Simulation summary

CoNiSi2(001) (P2_1, No. 4) (4.4 Å thick) was studied in vdW-DF2, where its work function equals 4.74 eV.
Within DFT (LDA), the (11-20) surface of Al2B2P3Sb (R3m) (5.5 Å film) is found to have a work function of 5.10 eV.